Nb₈Pd in I4/mmm by r2SCAN => calculated VBM–CBM gap 0.00 eV
LiRbSe₂Sn in C2/m, 119Sn Mössbauer spectroscopy by r²SCAN+rVV10 => Sn Mössbauer isomer shift with respect to CaSnO₃ or SnO₂ 2.87 mm/s, Sn quadrupole splitting 1.05 mm/s, EFG tensor eigenvalue Vzz for Sn -12.4 ×10²¹ V/m², EFG asymmetry parameter η at the Sn site 0.34
Hf₃N₈NbSc₄ in R3̄m by r2SCAN => Hf–N nearest-neighbor distance 2.23 Å, Nb–N nearest-neighbor distance 2.25 Å, Sc–N nearest-neighbor distance 2.25 Å
Ag₃LaY in Cmcm by r2SCAN => small-sphere absorption in water over the 400–700 nm range 36 μm²/μm³, small-sphere absorption in water over the 700–1350 nm range 4.6 μm²/μm³
α-AgF2 in Pbca by r2SCAN => CBM effective mass 2.30 m_0
PdPt2B in Imma by r2SCAN => bare intraband plasma frequency ħω_p 4.97 eV, lowest bare plasma energy over all polarisations 4.33 eV, plasmonic figure of merit −ε′/ε″ at 633 nm 0.20, solar absorptance at zero transmittance 39 %, fraction of daylight transmitted by a 10-nm-thick film 26 %, hyperbolic bandwidth 0.00 eV
La2NiPtO6 in P21/c by r²SCAN+U => C44 70.9 GPa, C55 57.8 GPa, C66 80.0 GPa, C15 7.1 GPa, C25 4.8 GPa, C35 -8.0 GPa
BCaO₄Sc in Pnma by r2SCAN => electron density-of-states effective mass 3.7 m_0, effective density of states for electrons at T = 300 K 1.8e+20 cm^-3, energy separation between the two lowest conduction bands 0.00 eV, mh 3.4 m_0, hole DOS effective mass 3.4 m_0, VB effective density of states at 300 K 1.6e+20 cm^-3